We ran PBEsol on the MgC2(001) surface in I4/mmm (11.3 Å thick film) and found that its electron affinity is 4.3 eV.
We ran HSE06@PBE on the (100) surface of CsCNS in Pnma (8.2 Å film) and found that its electron affinity is 1.1 eV.